With r²SCAN, we obtain for YCu3Ti4O12 [Im-3] a shear modulus of 114 GPa and a Young's modulus of 293 GPa.
With r²SCAN+rVV10, we obtain for Ba3GaTe4Cl [I4/mcm] a shear modulus of 19 GPa and a Young's modulus of 48 GPa.
With r²SCAN, we obtain for K6Ir2O9 [P21/c] a shear modulus of 17 GPa and a Young's modulus of 43 GPa.
Calculations on LiYGe [F-43m] with r²SCAN yield a shear modulus of 26 GPa and a Young's modulus of 66 GPa.
Calculations on Li3ScHfO5 [Cm] with r²SCAN yield a shear modulus of 77 GPa and a Young's modulus of 187 GPa.
With GGA-PBEsol, we obtain for Nb3PtC2 [P63/mmc] a shear modulus of 97 GPa and a Young's modulus of 259 GPa.
Calculations on Cs16Li16Co7BO32 [P1] with r²SCAN+U yield a shear modulus of 19 GPa and a Young's modulus of 49 GPa.
With r²SCAN+rVV10, we obtain for Bi6CuHf6S19Cl5 [P21/m] a shear modulus of 18 GPa and a Young's modulus of 46 GPa.
With r²SCAN, we obtain for Y3Pd2 [R-3] a shear modulus of 9 GPa and a Young's modulus of 26 GPa.
With r²SCAN, we obtain for CaMgGe [Pnma] a shear modulus of 43 GPa and a Young's modulus of 101 GPa.
Calculations on Sc4HfN3 [P63/mmc] with r²SCAN yield a shear modulus of 85 GPa and a Young's modulus of 211 GPa.
Calculations on CoCu4Ge [P21/m] with r²SCAN yield a shear modulus of 48 GPa and a Young's modulus of 128 GPa.